Simulation summary

hexagonal BiZrHfAs [P6₃mc] | r²SCAN | ρλ product along the least favorable axis 51.8 ×10⁻¹⁶ Ω m²
tetragonal CrV₂B₂ [P4/mbm] | r²SCAN | ρλ product along the least favorable axis 21.4 ×10⁻¹⁶ Ω m² | spin polarisation of the current -33 %
orthorhombic Cu₆PdGe₂ [Immm] | r²SCAN | ρλ product along the least favorable axis 29.9 ×10⁻¹⁶ Ω m²
trigonal IrPtMnO₆ [P3̄1c] | r2SCAN+U | ρλ product along the least favorable axis 92.8 ×10⁻¹⁶ Ω m² | spin polarisation of the current 100 %
Y2Rh4Sn3 [Cmce] | r²SCAN | ρλ product along the least favorable axis 29.2 ×10⁻¹⁶ Ω m²
monoclinic Pt₂IrRh₄Ni₂ [C2/m] | r²SCAN | ρλ product along the least favorable axis 9.00 ×10⁻¹⁶ Ω m² | spin polarisation of the current -21 %
La6AuSn2 [P-62m] | r²SCAN | ρλ product along the least favorable axis 53.8 ×10⁻¹⁶ Ω m² | spin polarisation of the current 70 %
monoclinic Cu₅Ba₂Si₄ [C2/m] | r²SCAN | ρλ product along the least favorable axis 36.5 ×10⁻¹⁶ Ω m²
orthorhombic Y₅As₄S [Immm] | r²SCAN | ρλ product along the least favorable axis 38.3 ×10⁻¹⁶ Ω m²
monoclinic V₂RhTe₆ [C2/m] | r2SCAN+rVV10 | ρλ product along the least favorable axis 198 ×10⁻¹⁶ Ω m²
rhombohedral Zn₇Pd₂Zr₃ [R3̄m] | r²SCAN | ρλ product along the least favorable axis 17.1 ×10⁻¹⁶ Ω m² | spin polarisation of the current -7 %
tetragonal MnMo₄ [I4/m] | r²SCAN | ρλ product along the least favorable axis 15.8 ×10⁻¹⁶ Ω m²